r2SCAN+rVV10 predicts that a film of ZrSiSe (001) (P4/nmm) on Sc₂S₃ (001) (Fddd) (remark: this method failed a lab check: work of separation) has a work of separation per unit area of 0.42 J m⁻².
r2SCAN+rVV10 gives a film of PdSe₂ (001) (Pbca) on PbZrO₃ (001) (Pbam) a work of separation per unit area of 0.58 J m⁻², a minimum distance across the interface d_min of 2.81 Å and an interfacial dipole of -0.12 eV.